Formula, Space group, System, Functional, Remark, Result
NbSnS2Se2, #164, "antimony-for-tin substitution, 1 of 4 replaced", LDA, -, density of states within about 0.4 eV of the Fermi level 0.389 states/eV per atom
silica (SiO2), #12, "palladium-for-silicon substitution (site 1 of 2), 1 of 12 replaced", LDA, -, net spin moment of the cell 2 μB; largest spin moment on one atom 0.650 μB
Ag2CuTaTe4, #111, "cadmium-for-copper substitution, 1 of 4 replaced", vdW-DF3-opt2, doubtful: it includes the strain energy of another functional's geometry, substitution energy 1.00 eV
In2BP3, I-4m2, "(100) surface, 7.5 Å film", sX-LDA, -, ionization potential 4.83 eV